{"formula": "B2 YCd", "sg": "Pm-3m", "xc": "PBEsol + Boltzmann transport with electron-phonon scattering", "remark": "the same calculation in r2SCAN missed its lab check", "phonon-limited electrical resistivity at 295 K [μΩ-cm]": 40.9, "electron mean free path at 295 K, ρλ/ρph [nm]": 2.99}
{"formula": "single molybdenum adatom on Ta(110) whose surface layer is a quarter Pt", "xc": "transition-state theory on r2SCAN+rVV10", "remark": "not checked against measurements; the added element's arrangement is assumed", "surface-diffusion hop rate per path, lowest-barrier direction, 25 °C [s⁻¹]": 8.5e-13, "surface-diffusion hop rate per path, lowest-barrier direction, 100 °C [s⁻¹]": 8.7e-08, "surface-diffusion hop rate per path, lowest-barrier direction, 250 °C [s⁻¹]": 0.044, "surface-diffusion hop rate per path, lowest-barrier direction, 400 °C [s⁻¹]": 65}
{"formula": "a-InGaZnO (In:Ga:Zn = 2:1:1) with one O atom replaced by F", "xc": "DD-PBE0", "remark": "a learned potential made the glass; not checked against measurements", "site-to-site standard deviation of the oxygen vacancy filling energy (from ½F2, charge 0 → +1, EF at the conduction band minimum) [eV]": 0.31, "site-to-site standard deviation of the oxygen vacancy filling energy (from ½F2, charge +2 → +1, EF at the conduction band minimum) [eV]": 0.43}
{"formula": "protolytic elimination of HI from MoO2I2 + HCOOH to form MoO2(HCOO)I in the gas phase", "xc": "PBE0-D3(BJ)//ωB97X-D3(BJ)", "remark": "the same calculation in ωB97M-V missed its lab check on transition metals' reaction enthalpies", "H(products) − H(reactants) at 298 K [kJ/mol]": 36.6}
{"formula": "amorphous SiO2 film surface with an areal OH density of 4.1/nm²", "case": "bis(2,4-dimethylpentadienyl)ruthenium adsorbed on a full inhibitor layer of acetic acid (bound by AcOH + OH* → C2H3O2* + H2O; 3.4 per nm²), less one molecule per cell,, lateral cell area: 1.45 nm²", "xc": "HSE06-D3(BJ)//r2SCAN+rVV10", "remark": "not checked against measurements; one patch of a glass that a learned potential made; the slab has a lower form", "adsorption energy for molecular (undissociated) adsorption, negative if favourable [eV]": -0.87}
{"formula": "adsorbate layer of CH3 on CoSi2(111) with Si termination", "case": "simulation cell of 1.12 nm² in the surface plane", "xc": "RPBE//rev-vdW-DF2", "remark": "not checked against measurements; the surface itself rearranges; at best metastable in rev-vdW-DF2; a forced packing, past saturation", "average binding energy per adsorbate at 13.5 per nm², with negative meaning bound [eV]": -0.49}
{"formula": "the reaction Mo(CH3C(O)CC(CH3)O)* → Mo* + CH3C(O)CC(CH3)O* on Mo(110)", "xc": "harmonic transition-state theory on RPBE//rev-vdW-DF2", "log₁₀ of the forward rate constant kf (s⁻¹) at 200 °C": 6.1, "log₁₀ of the forward rate constant kf (s⁻¹) at 300 °C": 7.2, "log₁₀ of the forward rate constant kf (s⁻¹) at 400 °C": 8.0, "log10 of the backward rate constant in site⁻¹ s⁻¹ at 300 °C and unit coverages": 4.7}
{"formula": "rock-salt magnesium oxide", "case": "P_i", "xc": "HSE06", "remark": "a lower state may be missing; an unsure finite-size correction; the host's gap may be too narrow; this method missed its lab check", "(3+/5+) charge transition level above the VBM [eV]": 1.36, "(3+/5+) charge transition level below the CBM [eV]": 5.17}
{"formula": "SiF2 adsorbed on Si(100)-(2×1), with one H on each dimer atom", "case": "coverage 0.85 per nm², intact", "xc": "ωB97M-V//r2SCAN+rVV10", "remark": "not checked against measurements; at best metastable, as a reacted form is lower in r2SCAN+rVV10", "ΔE_ads (negative means binding) [eV]": -0.20}
{"formula": "polar Pca2₁ Hf0.5Zr0.5O2 containing Sc on 6.25% of cation sites together with compensating O-site vacancies on 1.56% of O sites", "case": "(111) film, -2% biaxial strain, Hf15Zr15Sc2O63 SQS cell, homogeneous polarization switching via Pbcm with O crossing the cation planes", "xc": "r²SCAN", "remark": "not checked against measurements", "barrier height for polarization switching [meV per formula unit]": 148.8, "E_reversed − E_initial (dopants fixed in place) [meV per formula unit]": 8.8, "half of the polarisation reversal 2P_s along the c-axis [μC/cm2]": 66.8}
{"formula": "In-Ga-O in the amorphous phase (In:Ga at. ratio 1:2)", "case": "O atom (bonded to 2 In and 1 Ga; 2.88 Å from the defect) at an O vacancy (charge +2; the missing O was bonded to 2 In and 2 Ga; nearest metals In at 2.1 Å, Ga at 2.4 Å, Ga at 2.5 Å, In at 2.5 Å and Ga at 3.6 Å)", "xc": "HSE06 on r2SCAN geometries", "remark": "such values missed their lab check; a learned potential made the glass", "C_Q (e²qQ/h) of ¹⁷O [MHz]": 5.53}
{"formula": "H-terminated Ge(110) except at the reaction site", "case": "reaction SiCl4(g) → SiCl3* + Cl* (dissociative adsorption) at two bonded surface atoms (bare Ge and bare Ge), 1.36 nm² slab cell", "xc": "HSE06-D3(BJ)//r2SCAN+rVV10 with a ωB97M-V cluster correction", "remark": "r2SCAN+rVV10 missed its lab check on barriers", "surface reaction barrier from the adsorbed reactant, E_act [eV]": 0.67, "ΔE‡ measured from the infinitely separated reactants [eV]": 0.17, "reverse barrier [eV]": 1.83, "effective energy barrier (largest climb from any state to any later state on the path) [eV]": 0.67}
{"formula": "Ru(CH2CHCHCH2)(PhEt) adsorbed on Ru(10-11)", "case": "PhEt: ethylbenzene", "xc": "RPBE//rev-vdW-DF2", "remark": "the same calculation in rev-vdW-DF2 missed its lab check on binding energies", "harmonic Gibbs free energy of adsorption at 10 Pa and 200 °C [eV]": -0.66, "harmonic Gibbs free energy of adsorption at 10 Pa and 300 °C [eV]": -0.36, "harmonic Gibbs free energy of adsorption at 10 Pa and 400 °C [eV]": -0.07}
{"formula": "intermediate of the gas-phase oxidative addition Rh(acac)(CO) + SiH2Cl2 → Rh(SiH2Cl)(acac)Cl(CO)", "case": "singlet, with both the old and the new bonds; acac: acetylacetonate", "xc": "r2SCAN-D4//ωB97X-D3(BJ)", "remark": "not checked against measurements", "H − H(separated reactants) at 298 K [kJ/mol]": -102.7}
{"formula": "amorphous oxide with a metal composition of In:Ga:Zn = 1:3:6", "case": "O atom (bonded to 1 Ga and 3 Zn at 1.84 to 2.20 Å), quenched, defect-free, sample ID 2", "xc": "HSE06 on r2SCAN geometries", "remark": "such values missed their lab check; a learned potential made the glass", "C_Q (e²qQ/h) of ¹⁷O [MHz]": 3.47}
{"formula": "formation of the TeO(OH)⁺/O⁻ ion pair in electron collisions with free TeO2(OH) molecules", "xc": "PBE0-D3(BJ)//ωB97X-D3(BJ)", "remark": "not checked against measurements", "Eth (thermochemical, 0 K) [eV]": 9.95}